## V2Mo13(032) surface (space group P-1, triclinic)
r²SCAN results
specific surface energy: 3.05 J/m2

## Mo3Ir5 (space group Amm2), (102) surface
r²SCAN results
specific surface energy: 3.25 J/m2

## V2FeGe(211) surface (space group P4_2/mmc, tetragonal)
r²SCAN results
specific surface energy: 2.07 J/m2

## Cu10Hg3Cd2Sn5S20 (space group C2), (31-2) surface
r²SCAN results
specific surface energy: 0.47 J/m2

## MgPd2Cu(100) surface (space group I4/mmm, tetragonal)
r²SCAN results
specific surface energy: 1.44 J/m2

## FeCo2B(021) surface (space group Pnma, orthorhombic)
r²SCAN results
specific surface energy: 2.74 J/m2

## Sc3GaO (space group Pm-3m), (221) surface
r²SCAN results
remark: perhaps lowered by a distortion
specific surface energy: 1.45 J/m2

## orthorhombic perovskite sodium tantalum oxide(010) surface (space group Pnma, orthorhombic)
r²SCAN results
specific surface energy: 1.16 J/m2